DFT results

Formula  Case  Method  Remark  Result
free-standing Hf0.5Zr0.5O2 slab (parent phase: polar orthorhombic Pca21, orientation: (010), cation layers: 6)  P_s along c, interleaved Hf and Zr atomic layers, nothing adsorbed  r2SCAN+rVV10  not checked against measurements  mean bond length of O bound to 2 cations (at the surface) 1.98 Å; mean Bader charge of O bound to 2 cations (at the surface) -1.23 e; mean bond length of O bound to 4 cations (at the surface) 2.22 Å; mean Bader charge of O bound to 4 cations (at the surface) -1.37 e
nonpolar o-phase (Pbcn) HfO2 (011) film with 12 layers of metal ions and vacuum on both sides  orientation given in the axes of a 4.9 × 5.7 × 5.2 Å cell, both faces clean  r2SCAN+rVV10  not checked against measurements  mean bond length of O bound to 2 cations (at the surface) 1.97 Å; mean Bader charge of O bound to 2 cations (at the surface) -1.25 e; mean bond length of O bound to 3 cations (at the surface) 2.06 Å; mean Bader charge of O bound to 3 cations (at the surface) -1.31 e